formula & symmetry & case & method & remark & result \\
\hline
one Ni atom on free-standing graphene with a trivacancy & - & - & RPBE on r²SCAN+rVV10 geometries & the same calculation in r2SCAN+rVV10 missed its lab check & −ΔE_ads at the most stable site, relative to the free atom 5.74 eV; energy at the global minimum site vs. adatom on the pristine sheet -4.99 eV \\
the gas-phase ion-pair formation e⁻ + GaClI → GaCl⁺ + I⁻ + e⁻ & - & - & ωB97M-V//ωB97X-D3(BJ) & not checked against measurements & thermochemical threshold at 0 K 7.75 eV \\
pristine W(110) & - & (cyclopentadienyl)tris(dimethylamido)hafnium adsorbed on a full inhibitor layer of benzenethiol (bound by PhSH → C6H5* + S* + ½ H2; 2.0 per nm²), 1.48 nm² cell & optB88-vdW//r²SCAN+rVV10 & not checked against measurements & non-dissociative adsorption energy (negative if bound) -1.16 eV \\
ZnGaInO4 & #10 & interstitial H paired with an O monovacancy, Ga and Zn ordered in rows, charge +1, Cs symmetry, local vibrational mode: the 2nd highest of 3 & r²SCAN & - & harmonic vibrational frequency 925 cm^-1; harmonic vibrational frequency (84-site supercell, single k-point) 923 cm^-1 \\